Computed values

r²SCAN+rVV10 gives the reaction O-H* + ZrCl4 → O-ZrCl3* + HCl at a full inhibitor layer of (dimethylamino)trimethylsilane (bound by SiMe3(NMe2) + H* → SiC3H9* + C2H7N; 2.5 per nm²), less one molecule per cell, on amorphous HfO2 with 6.7 OH per nm² (1.19 nm² cell) (remark: one patch of a glass that a learned potential made) a reacting H–Cl bond distance at the saddle point of 1.70 Å, a reacting Zr–O bond distance at the saddle point of 2.06 Å, a shortest reacting O–H distance at the TS (of 3) of 1.00 Å, a longest of the 3 reacting O–H distances at the transition state of 4.10 Å and a reacting Zr–Cl bond distance at the saddle point of 3.43 Å.
r²SCAN+rVV10 gives the reaction O-H* + HfCl4 → O-HfCl3* + HCl at a full inhibitor layer of (dimethylamino)trimethylsilane (bound by SiMe3(NMe2) → SiC3H9* + C2H6N*; 0.7 per nm²) on dehydrated surface of amorphous SiO2 bearing strained, exposed Si centers and 1.4 free OH groups per square nanometer (A = 1.45 nm² per cell) (remark: one patch of a glass that a learned potential made; the slab has a lower form) a reacting H–Cl bond distance at the saddle point of 1.43 Å, a reacting Hf–O bond distance at the saddle point of 2.04 Å, a reacting O–H bond distance at the saddle point of 1.40 Å and a reacting Hf–Cl bond distance at the saddle point of 2.70 Å.